We ran DFT-PBEsol on TiRuAl2 intermetallic in #123 and found that its elastic constant C13 is 115.2 GPa, its elastic constant C33 is 188.4 GPa, its elastic constant C44 is 110.6 GPa, its Poisson's ratio (Hill average) is 0.260, its longitudinal speed of sound in a polycrystal is 6.774 km/s and its transverse speed of sound in a polycrystal is 3.859 km/s.

When PtCd5 intermetallic in #65 (with the lattice vectors of PtAu5) is calculated with AM05, the density of states within about 0.2 eV of the Fermi level is 0.234 states/eV per atom.

When thallium indium bromide (TlIn4Br5) in #71 is calculated with DD-r²SCANH, the computed band gap is 1.9 eV.

We ran rVV10 on TiHf3SSe7 in #156 (remark: doubtful: the gap is so narrow that the bands may be crossed or inverted) and found that its computed band gap is 0.0 eV.

When TiGeO4 in I-4m2 (-2.4% biaxial strain in the (110) plane) is calculated with DFT-r2SCAN, the lattice constant a is 3.705 Å, the lattice constant c is 9.381 Å, the density is 4.765 g/cm³, the mean distance to the nearest neighbour is 1.879 Å, the shortest distance from Ti to its first shell of neighbours is 1.914 Å and the longest distance from Ti to its first shell of neighbours is 1.985 Å.

When Ru2TiAl3 intermetallic in #38 is calculated with DFT-r2SCAN, the volume is 14 Å³ per atom.

When AuGaSe2 in I-42d is calculated with r²SCAN+D3(BJ)-ATM, the computed band gap is 0.0 eV.

We ran GW (G0W0 from r²SCAN) on NaBiSSe in #160 and found that its computed smallest direct gap is 2.244 eV.

When Zr4Cu3PdAl4 intermetallic in #10 is calculated with EAM (force field), the shear modulus (Hill average) is 34.03 GPa, the Young's modulus (Hill average) is 92.97 GPa, the highest zone-centre vibration of the computed cell is 391.7 cm⁻¹, the energy of mixing from ZrCuAl and ZrPdAl in the Imma structure is 1.069 meV/atom, the Poisson's ratio (Hill average) is 0.366 and the longitudinal speed of sound in a polycrystal is 5.057 km/s.

When TaAsO5 in #129 is calculated with vdW-DF2 (remark: doubtful: it includes the strain energy of another functional's geometry), the formation energy is -2.0 eV per atom.

When Pd3In intermetallic in #221 (uniaxial strain ∥ [001]: +2%) is calculated with DFT-PBEsol, the volume is 16 Å³ per atom.

We ran DFT-HSE06 on Mg2ScZn intermetallic in #99 and found that its density of states within about 0.2 eV of the Fermi level is 0.456 states/eV per atom.

We ran r²SCAN+D4 on InSbSe3 in #36 and found that its hole mass (harmonic mean over directions) is 0.446 m_e.

We ran BEEF-vdW on TiNiCo5 intermetallic in #123 (with the lattice vectors of TiNiPt5) (remark: doubtful) and found that its computed band gap is 0.0 eV.

When hafnium lead oxide (HfPbO4) in #113 is calculated with DFT-r2SCAN, the density is 9.353 g/cm³, the mean distance to the nearest neighbour is 2.098 Å, the lattice constant a is 4.893 Å, the lattice constant c is 6.671 Å and the mean distance from the Pb site to its 6 nearest neighbours is 2.177 Å.

When silver iridium sulfide (AgIrS2) in #166 is calculated with DFT-PBEsol, the computed smallest direct gap is 1.060 eV.